DFT results

We ran OFR2 on the (110) surface of FePdNi4 [C2/m] (12.8 Å film) and found that its net moment is 0.99 μB/atom.

We ran HSE06 on a (100)-oriented surface of tetragonal CrPd₈ [I4/mmm, No. 139] (t_film = 4.1 Å) (remark: not the ground state) and found that its net moment is 0.25 μB/atom.

In the lab, LaFeO3 (orthorhombic perovskite, Pnma) shows a saturation moment per atom of 0.0088 μB (single crystal, in a saturating field, weak ferromagnetic moment of canted antiferromagnet). When rhombohedral LaFeO3 [R-3c] is calculated with MS-PBEl, the net moment is 0.91 μB/atom.

We ran r²SCAN on a (100)-oriented surface of tetragonal Sr₂IrNiO₆ [I4/m, No. 87] (t_film = 10.9 Å) (remark: doubtful) and found that its net moment is 0.30 μB/atom.

When a (110)-oriented surface of tetragonal NiAlS₂ [I-42d, No. 122] (t_film = 3.7 Å) is calculated with HSEsol, the net moment is 0.25 μB/atom.

We ran HSE06 on the (100) surface of CaMnSb2 [P4/nmm] (8.6 Å film) (remark: not the ground state) and found that its net moment is 1.02 μB/atom.

We ran PBEsol on the (10-10) surface of WTi2O6 [P-31m] (17.2 Å film) and found that its net moment is 0.05 μB/atom.

When monoclinic Ni₂Ge₃O₈ [C2/m, No. 12] is calculated with HSE03, the net moment is 0.31 μB/atom.

We ran HSE06 on the (100) surface of FeNi5Ga2 [I4/mmm] (3.7 Å film) and found that its net moment is 0.87 μB/atom.

When a (101)-oriented surface of tetragonal Co₄Pt₅Cu [P4/mmm, No. 123] (t_film = 10.6 Å) is calculated with r²SCAN, the net moment is 1.02 μB/atom.

When Mn2CoNi3Au2N [Fmm2] is calculated with r²SCAN, the net moment is 1.13 μB/atom.

When a (11-20)-oriented surface of rhombohedral RhPt₂Zn [R-3m, No. 166] (t_film = 9.6 Å) is calculated with r²SCAN, the net moment is 0.36 μB/atom.

We ran vdW-DF2 on a (110) film of CoPt₂Cu (roughly 8 angstroms thick) and found that its net moment is 0.63 μB/atom.

We ran PBEsol on a (10-11)-oriented surface of hexagonal MgFe₆Ge₆ [P6/mmm, No. 191] (t_film = 11.3 Å) and found that its net moment is 0.70 μB/atom.

We ran r²SCAN on monoclinic VInF₃ [C2/m, No. 12] and found that its net moment is 0.50 μB/atom.

We ran r²SCAN on tetragonal Mg₃Sc₄Rh [P4/mmm, No. 123] (remark: doubtful) and found that its net moment is 0.04 μB/atom.